Within r²SCAN, orthorhombic MgB12C2 (remark: without LO-TO splitting) is found to have a top optical phonon of 1241 cm-1. Within r²SCAN, NaTe2O6 [P1, No. 1] (remark: without LO-TO splitting) is found to have a top optical phonon of 767 cm-1.